Calculated properties

[DFT (LDA)] Bi2ScAlO6 in R3 (remark: doubtful: it includes the strain energy of another functional's geometry): ΔE_mix vs. R3c BiAlO3 and R3c BiScO3 = 7.053 meV atom⁻¹